Calculated properties

[r²SCAN+rVV10 with HSE06 band edges] FeAl6(111) contact to MgI2(0001) (remark: this method failed a lab check: a barrier's change between two metals on one substrate): n-type barrier height = 1.39 eV, p-type barrier height = 2.75 eV
[HSE06 with spin–orbit coupling] In0.3125Ga0.6875As/In0.125Ga0.875As on InP(001): conduction band offset (In0.125Ga0.875As relative to In0.3125Ga0.6875As) = 0.0952 eV, valence band offset (In0.3125Ga0.6875As relative to In0.125Ga0.875As) = -0.0679 eV, calculated bandgap of In0.3125Ga0.6875As = 0.589 eV, calculated bandgap of In0.125Ga0.875As = 0.616 eV
[r²SCAN+rVV10] Mg4Ta2O9(0001) on a CdTe(111)B substrate: work of separation (WoS) = 0.753 J/m^2, shortest distance across the interface = 2.23 Å, dipole potential step across the interface = -0.914 eV
[r²SCAN+rVV10 with HSE06 band edges] ZrTe(11-20) contact to monoclinic HfO2(10-1) (remark: this method failed a lab check: a barrier's change between two metals on one substrate): n-type barrier height = 1.44 eV, p-type barrier height = 4.23 eV
[r²SCAN+rVV10] WSe2(0001) on a Bi2Al4O9(100) substrate: work of separation (WoS) = 0.152 J/m^2, shortest distance across the interface = 3.51 Å, dipole potential step across the interface = -0.0895 eV
[r²SCAN+rVV10] PbS(100) on a RbH(100) substrate: work of separation (WoS) = 0.495 J/m^2, shortest distance across the interface = 2.86 Å, dipole potential step across the interface = 2.18 eV
[r²SCAN+rVV10 with HSE06 band edges] P42/mnm V8N(100) on Fd-3m Ge(100) (remark: this method failed a lab check: a barrier's change between two metals on one substrate): n-type barrier height = 0.612 eV, p-type barrier height = 0.0585 eV
[DFT-r2SCAN] TiMoB4 [P6/mmm]: incompressibility = 289 GPa
[r²SCAN+rVV10 with HSE06 band edges] film of ZnTe(100) on BaSiF6(11-20): valence band offset (ZnTe relative to BaSiF6) = 5.99 eV, conduction band offset (ZnTe relative to BaSiF6) = -2.30 eV
[r²SCAN+rVV10] Fm-3m TiN(100) on Pm-3m ScPt3(100): work of separation (WoS) = 2.39 J/m^2, shortest distance across the interface = 2.34 Å, work function difference (TiN minus ScPt3) = -2.47 eV
[r²SCAN+rVV10] BaF2(110) on a MgF2(110) substrate: work of separation (WoS) = 0.516 J/m^2, shortest distance across the interface = 1.97 Å, dipole potential step across the interface = -2.23 eV
[r²SCAN+rVV10 with HSE06 band edges] Al(100) contact to B(11-20) (remark: this method failed a lab check: a barrier's change between two metals on one substrate): n-type barrier height = 1.49 eV, p-type barrier height = 0.564 eV
[HSE06 with spin–orbit coupling] Ga0.4375In0.5625As/In0.125Al0.875As0.625Sb0.375 heterojunction on a (001) In0.625Ga0.375As substrate: conduction band offset (In0.125Al0.875As0.625Sb0.375 relative to Ga0.4375In0.5625As) = 0.958 eV, valence band offset (Ga0.4375In0.5625As relative to In0.125Al0.875As0.625Sb0.375) = 0.0565 eV, calculated bandgap of Ga0.4375In0.5625As = 0.549 eV, calculated bandgap of In0.125Al0.875As0.625Sb0.375 = 1.56 eV
[r²SCAN+rVV10] GaP(100) on a cubic LaAlO3(100) substrate, fit 3: work of separation (WoS) = 1.44 J/m^2, shortest distance across the interface = 1.85 Å, dipole potential step across the interface = 1.77 eV
[r²SCAN+rVV10] Fm-3m Cu(100) on Cmcm Pd3S(001), fit 4: work of separation (WoS) = 2.90 J/m^2, shortest distance across the interface = 2.50 Å, work function difference (Cu minus Pd3S) = -0.277 eV
[HSE06 with spin–orbit coupling] Ga0.25In0.75As/Al0.6875In0.3125As heterojunction on a (110) In0.25Al0.75As substrate: conduction band offset (Al0.6875In0.3125As relative to Ga0.25In0.75As) = 0.854 eV, valence band offset (Ga0.25In0.75As relative to Al0.6875In0.3125As) = 0.527 eV, calculated bandgap of Ga0.25In0.75As = 0.495 eV, calculated bandgap of Al0.6875In0.3125As = 1.88 eV
[r²SCAN with HSE06 band edges] Ti5Si3/CdSe(10-10) contact (remark: this method failed a lab check: a barrier's change between two contacts on one III–V crystal; this method failed a lab check: a barrier's change between two nitrides or other such compounds on Si or Ge): n-type barrier height = -0.0946 eV, p-type barrier height = 1.51 eV
[r²SCAN+rVV10 with HSE06 band edges] monolayer GaS on RuO2(110) (remark: this method failed a lab check: a barrier's change between two contacts, against spectra): n-type barrier height = 1.87 eV, p-type barrier height = 1.41 eV
[r²SCAN+rVV10 with HSE06 band edges] R-3m Ti5Al2C3(0001) on 4H SiC(0001)A (remark: this method failed a lab check: a barrier's change between two metals on one substrate): n-type barrier height = 1.73 eV, p-type barrier height = 1.41 eV
[r²SCAN+rVV10] BaTe(100) on a GeS(100) substrate, fit 2: work of separation (WoS) = 0.409 J/m^2, shortest distance across the interface = 3.43 Å, dipole potential step across the interface = -0.382 eV
[DFT-r2SCAN] Lu/CdSe(000-1) contact: specific interface energy γi = -2.73 J/m^2
[r²SCAN+rVV10] V3B2(100) on a tetragonal GeO2(110) substrate (remark: this method failed a lab check: work of separation): work of separation (WoS) = 3.03 J/m^2
[r²SCAN+rVV10 with HSE06 band edges] TbAs(100) contact to NaCl(100) (remark: this method failed a lab check: a barrier's change between two metals on one substrate; 4f levels left out): n-type barrier height = 2.85 eV, p-type barrier height = 3.83 eV
[HSE06 with spin–orbit coupling] InP0.4375As0.5625/Al0.5In0.5As heterojunction on a (001) InP substrate: conduction band offset (Al0.5In0.5As relative to InP0.4375As0.5625) = 0.487 eV, valence band offset (InP0.4375As0.5625 relative to Al0.5In0.5As) = 0.176 eV, calculated bandgap of InP0.4375As0.5625 = 0.767 eV, calculated bandgap of Al0.5In0.5As = 1.43 eV